Simulation summary

Crystal; Space group; Method; Result
La2PtIn; Cmcm; r2SCAN; "mean net atomic charge of La from Bader analysis 1.37 e; mean net atomic charge of Pt from Bader analysis -1.80 e; mean net atomic charge of In from Bader analysis -0.94 e"
Ti4C2O; C2/m; r2SCAN; "mean net atomic charge of Ti from Bader analysis 1.38 e; mean net atomic charge of C from Bader analysis -2.03 e; mean net atomic charge of O from Bader analysis -1.48 e"
lanthanum(III) selenate; R-3c, no. 167; r2SCAN; "mean net atomic charge of La from Bader analysis 2.36 e; mean net atomic charge of Se from Bader analysis 3.07 e; mean net atomic charge of O from Bader analysis -1.16 e"
Br₆Fr₂RbSc; Fm-3m, no. 225; r2SCAN+rVV10; "mean net atomic charge of Fr from Bader analysis 0.89 e; mean net atomic charge of Rb from Bader analysis 0.82 e; mean net atomic charge of Sc from Bader analysis 1.94 e; mean net atomic charge of Br from Bader analysis -0.76 e"